Calculated properties

H interstitial in amorphous Sn-Zn-O (Sn:Zn = 1:2), averaged across sites / DD-PBE0 (remark: a learned potential made the glass; not checked against measurements; some of its traps are shallow in r2SCAN, and may ionise in a larger cell) / energy as a hydroxyl beside two trapped electrons less that as a hydride (charge -1) -0.68 eV